Computed values

With r2SCAN+rVV10, we obtain for the reaction Hf(NEtMe)4 → Hf(NEtMe)3* + NEtMe* (Hf(NEtMe)4 = tetrakis(ethylmethylamido)hafnium) at a full inhibitor layer of acetylacetone (enol) (bound by Hacac → C5H7O2* + ½ H2; 2.5 per nm²), less one molecule per cell, on bare ruthenium(0001) (A = 1.57 nm² per cell) (remark: not checked against measurements; other bonds change too) a ΔE, separated reactants → adsorbed products of -0.59 eV.